Calculations on Mg3La3PdAu2 (P31m, trigonal) with r²SCAN yield a lattice constant a of 7.855 Å and a unit-cell edge length c of 4.217 Å.
Calculations on Cr2RhN (R3m) with SCAN+rVV10 (remark: doubtful: it includes the strain energy of another functional's geometry) yield a ΔEf of -0.20 eV/atom.